DFT results

- bilayer of α-In2Se3 (fourfold side up) on α-In2Se3 (fourfold side down) sliding from AbBcA BcAaB to AbBcA CaBbC stacking, sites labeled bottom to top, uppercase for anions and lowercase for cations: rev-vdW-DF2 (remark: not checked against measurements; sensitive to the choice of valence shells; a change to the β form may be easier than sliding) sliding barrier (out of AbBcA BcAaB stacking) 35.28 meV per unit cell, sliding barrier per area (out of AbBcA BcAaB stacking) 2.476 meV/Å², sliding barrier (out of AbBcA CaBbC stacking) 15.07 meV per unit cell
- bilayer of α-In2Se3-type In2S3 (fourfold side up) on α-In2Se3-type In2S3 (fourfold side down) sliding from AbBcA BaCcB to AbBcA CbAaC stacking, sites labeled bottom to top, uppercase for anions and lowercase for cations: optB86b-vdW (remark: not checked against measurements; a layer's own planes slip at some shifts, so it may keep its form only by symmetry; sensitive to the choice of valence shells; a change to the β form may be easier than sliding) barrier to relative in-plane translation of the layers 22.44 meV per unit cell, area-normalized sliding barrier 1.719 meV Å⁻²
- parallel MoSe2 bilayer whose stacking order changes from AbA BcB to AbA CaC as one layer slides over the other, out-of-plane pressure of 0.5 GPa, stacking labeled bottom to top, anions in uppercase: optB86b-vdW (remark: not checked against measurements; sensitive to the choice of valence shells) barrier to relative in-plane translation of the layers 20.23 meV per unit cell, area-normalized sliding barrier 2.157 meV Å⁻², max. interlayer shear stress 574 MPa